Simulation summary

Crystal, Space group, System, Method, Remark, Result
BiSb3Te6, Pm, "two-dimensional structure, 1 layer", DFT-LDA, -, ionization potential 5.25 eV
TiWCu, P3m1, "neutral W-on-Ti antisite defect, 27-atom cell, from the pure elements", DFT (PBEsol), doubtful: it includes the strain energy of another functional's geometry, formation energy -0.02 eV